[r2SCAN meta-GGA] yttrium rhodium arsenide (Y2Rh5As2) (space group P4/mmm): nearest neighbours (Rh–As) = 2.35 Å, nearest neighbours (Rh–Rh) = 2.91 Å, nearest neighbours (Y–Rh) = 2.91 Å
[r2SCAN meta-GGA] Ca2PtZn3Ga4 (space group P-4m2): nearest neighbours (Zn–Ga) = 2.46 Å, nearest neighbours (Pt–Ga) = 2.52 Å, nearest neighbours (Ca–Ga) = 3.20 Å
[r2SCAN+rVV10] CsZnSnCl5 (space group C2/c): nearest neighbours (Zn–Cl) = 2.27 Å, nearest neighbours (Sn–Cl) = 2.70 Å, nearest neighbours (Cs–Cl) = 3.31 Å
[r2SCAN meta-GGA] Ag2Cr3TaS8 (space group Pm): nearest neighbours (Ta–S) = 2.35 Å, nearest neighbours (Cr–S) = 2.36 Å, nearest neighbours (Ag–S) = 2.43 Å
[r2SCAN meta-GGA] V5CdK4O15Cl (space group P4): nearest neighbours (V–O) = 1.58 Å, nearest neighbours (Cd–O) = 2.24 Å, nearest neighbours (Cd–Cl) = 2.59 Å, nearest neighbours (K–O) = 2.74 Å
[r2SCAN+rVV10] C17H15ClCuN2O2 (space group P-1): nearest neighbours (H–C) = 1.08 Å, nearest neighbours (C–O) = 1.27 Å, nearest neighbours (N–C) = 1.32 Å, nearest neighbours (C–C) = 1.36 Å, nearest neighbours (Cu–O) = 1.92 Å, nearest neighbours (H–Cl) = 2.47 Å
[r2SCAN meta-GGA] intermetallic YZnGa (space group Immm): nearest neighbours (Zn–Ga) = 2.51 Å, nearest neighbours (Y–Zn) = 3.10 Å
[r2SCAN+rVV10] CsTlNbBr6 (space group C2/c): nearest neighbours (Nb–Br) = 2.57 Å, nearest neighbours (Tl–Br) = 3.15 Å, nearest neighbours (Cs–Br) = 3.50 Å
[r2SCAN+rVV10] C14H14AgClN4O6 (space group C2/c): nearest neighbours (Ag–N) = 2.18 Å
[r2SCAN meta-GGA] Ni2Pd6Cu (space group Fmmm): nearest neighbours (Ni–Pd) = 2.59 Å, nearest neighbours (Pd–Cu) = 2.59 Å
[r2SCAN meta-GGA] beta-Cs2I4O11: nearest neighbours (I–O) = 1.80 Å, nearest neighbours (Cs–O) = 3.17 Å
[r2SCAN+rVV10] C12H8N4S (space group C2/c): nearest neighbours (C–H) = 1.08 Å, nearest neighbours (C–N) = 1.31 Å, nearest neighbours (C–C) = 1.38 Å, nearest neighbours (C–S) = 1.73 Å
[r2SCAN+rVV10] Sb3Se4 (space group R-3m): nearest neighbours (Sb–Se) = 2.79 Å
[r2SCAN meta-GGA] barium gallium hydride (Ba5Ga6H2) (space group P-3c1): nearest neighbours (Ba–H) = 2.61 Å, nearest neighbours (Ga–Ga) = 2.68 Å
[r2SCAN meta-GGA] K3Lu(PO4)2 (space group P21/m): nearest neighbours (P–O) = 1.52 Å, nearest neighbours (Lu–O) = 2.15 Å, nearest neighbours (K–O) = 2.62 Å
[r2SCAN meta-GGA] In2BiSbO8 (space group Cmmm): nearest neighbours (Sb–O) = 1.96 Å, nearest neighbours (Bi–O) = 2.04 Å, nearest neighbours (In–O) = 2.12 Å